Calculated properties

Compound	Symmetry	System	Method	Result
tetragonal In1 Ni2 Ti2	P4₂/mnm	(100) facet, 6.8 Å film	DFT (PBEsol)	surface energy 2.17 J/m²
lonsdaleite (C)	-	(101̄0) facet, 4.3 Å film, hydrogen-capped	PBE+D3(BJ)	electron affinity 1.04 eV
rocksalt CdO	-	-	PBEsol+SOC	density of states within about 0.2 eV of the Fermi level 0.249 states/eV per atom; mean Fermi velocity 2.252 10⁵ m/s
cubic Ba1 Ca3 O12 Ti4	Im3̄m	-	r2SCAN meta-GGA	volume 11.8 Å³ per atom
As2 Li1 Sn2	-	thin film exposing the (112̄0) face, about 8 Å thick, with Ga for the outermost Sn	r2SCAN meta-GGA	work function 4.60 eV
ScInAlN3	P3m1	neutral Sc vacancy, 24-atom cell, from the pure elements	PET-OMat-S (machine-learned potential)	formation energy 8.27 eV
orthorhombic Mo1 S8 W3	Pmm2	neutral Mo-on-S antisite defect (Mo_S) (site 2 of 4), 24-atom cell	rev-vdW-DF2	net spin moment of the cell 2.003 μB; largest spin moment on one atom 1.612 μB
orthorhombic Mo2 Nb1 S8 W1	Pmm2	-	GFN1-xTB (tight binding)	density of states within about 0.4 eV of the Fermi level 0.322 states/eV per atom